{"compound": "wurtzite gallium nitride", "space_group": "P6₃mc", "system": "(Ge(Ga) + Va(Ga)) complex, charge +1, spin 3/2, about C1 symmetry, nucleus: Ga with 4 N at 1.92 to 1.97 Å, 5.18 Å from the atom with the most spin", "method": "r2SCAN on HSE06 geometries", "remark": "the ground state is unsure; the isotropic part lacks core polarization; in a test radical the isotropic part was over 25% off the all-electron value", "A_iso(⁶⁹Ga) [MHz]": -38.0, "axial hyperfine coupling constant b of ⁶⁹Ga (with A∥ = a + 2b) [MHz]": -0.35}